Computed values

HSE06 on r2SCAN+rVV10 geometries gives antipolar orthorhombic (Pbca) Hf0.5Zr0.5O2 (clamped to the polar phase's (101) plane at -3% biaxial strain, in its own lowest orientation, one quasi-random Hf16Zr16O64 cell) (remark: not checked against measurements) a highest occupied state relative to that of the polar Pca2_1 film (anion alignment) of -0.07 eV and a CBM position referenced to the CBM of the polar Pca21 film, using anion alignment of -0.16 eV.